Computed values

TASK on r2SCAN+rVV10 geometries predicts that a short-circuited Ru(0001)/HfO₂(111)/Ru(0001) capacitor with a polar Pca2_1 film (6 cation planes thick, hcp Ru strained to fit the film, abrupt single-domain model, polarization counted from cubic fluorite, with 1/2 O removed and 1/2 F added for each outermost cation at its top interface, polarized away from the top interface) (remark: the same calculation in HSE06 missed its lab check) has an electron barrier (interface that the polarization points away from) of 2.35 eV, an electron barrier (interface that the polarization points toward) of 2.86 eV, a hole barrier (interface that the polarization points away from) of 3.48 eV and a hole barrier (interface that the polarization points toward) of 2.96 eV.